Calculated properties

DFT-PBEsol run on (110) Au2 Mo1 Ni1 surface (space group No. 99), slab thickness = 3.9 Å finished: E_surf = 1.8 J/m2
DFT-PBEsol run on NaLaTiO4 (space group P4/nmm) finished: volume = 13 Å^3/atom
HSE06+D3(BJ) run on S2 Si1 (space group No. 14) finished: computed maximum gap around the Fermi energy = 3.920 eV, computed energy gap between occupied and unoccupied states = 3.920 eV
DFT-HSE06 run on (11-20) La1 Si1 Zn1 surface (space group No. 194), slab thickness = 6.3 Å finished: computed band gap = 0.0 eV